Calculated properties

Compound	Symmetry	Method	Calculated energy gap [eV]
C17Fe5NiO16	P-1	HSE06+D3	2.54
VTiMnO4	Cm, monoclinic	EV93	0.00